Simulation summary

When Si: silicon with 2 Pd and 1 H added, in charge state −1, structure b8afb2 is calculated with PBEsol, the E − E_start is -0.63 eV.